First-principles data

formula, symmetry, case, theory, remark, result
Si3GeC6, Cm, -, r²SCAN, -, hole effective mass (harmonic mean over directions) 0.420 mₑ; ΔE_mix vs. Cm Si2C3 and Cm Ge2C3 -10.47 meV/atom
K2SBr6, Fm-3m, -, PBEsol+D3(BJ), doubtful, hole effective mass (harmonic mean over directions) 0.819 mₑ
Sn4GeS4Se6, Cm, "two-dimensional crystal, 1-layer slab", r2SCAN+D3(BJ)-ATM, -, hole effective mass (harmonic mean over directions) 0.345 mₑ
γ-magnesium orthogermanate, -, -, r²SCAN, -, hole effective mass (harmonic mean over directions) 0.953 mₑ